First-principles data

MgCd4O5 [I4/m], (001) surface, 6.9 Å film / r2SCAN / VBM depth below vacuum 5.0 eV